Computed values

* Fe4O5 (Cmcm): r²SCAN+U nearest-neighbour bond length d(Fe–O) 2.01 Å